First-principles data

- La8RuAu2C (P-1): r2SCAN meta-GGA energy of formation -0.40 eV per atom
- BaNi5Si3 (Cmcm): r2SCAN meta-GGA energy of formation -0.53 eV per atom
- Sr2AuIn7 (P-4m2): r2SCAN meta-GGA energy of formation -0.45 eV per atom
- ZrPdZn4 (P6/mmm): r2SCAN meta-GGA energy of formation -0.39 eV per atom
- K2LiUTe4 (P2/m): r2SCAN+rVV10 energy of formation -1.07 eV per atom
- HgIn2NpI6 (R3): r2SCAN+U energy of formation -0.74 eV per atom
- Na6PdF12 (P-1, #2): r2SCAN meta-GGA energy of formation -2.29 eV per atom
- RbTiTe2 (C2/c): r2SCAN+rVV10 energy of formation -1.03 eV per atom
- Cs3Pb2I3Cl4 (Immm, #71): r2SCAN+rVV10 energy of formation -1.59 eV per atom
- AuSi2As4 (I-42m): r2SCAN meta-GGA energy of formation 0.00 eV per atom
- K3O(NO2) (I4cm): r2SCAN meta-GGA energy of formation -1.07 eV per atom
- Ag7Au3Ga (P3m1, #156): r2SCAN meta-GGA energy of formation 0.01 eV per atom
- C6H6N10O8 (P-1, #2): r2SCAN+rVV10 energy of formation -0.11 eV per atom
- Y7FeBr12 (P-1, #2): r2SCAN+rVV10 energy of formation -1.76 eV per atom
- Sc3Au2 (P4/mbm, #127): r2SCAN meta-GGA energy of formation -0.72 eV per atom
- Ba3Sn2Sb4 (C2/m, #12): r2SCAN+rVV10 energy of formation -0.83 eV per atom